WC run on NaLuAs₂O₇ (C2) finished: V/N = 14.1 Å3/atom
DFT-PBEsol run on CaNiRuSi₂ (I4̄m2) (remark: without LO-TO splitting) finished: highest Γ-point phonon frequency = 410 1/cm
DFT (LDA) run on TiMo₃Se₂Te₆ (P3m1), +2% uniaxial strain along [1-100], other dimensions held finished: DOS near E_F (about ±0.4 eV) = 0.301 states/eV per atom
GW (G₀W₀@r2SCAN) run on ZnO (P6₃mc), +1% biaxial strain in the (11-20) plane finished: calculated E_g (direct) = 2.173 eV [experimental value: unstrained ZnO (wurtzite, P63mc): band gap = 3.37 eV (bulk)]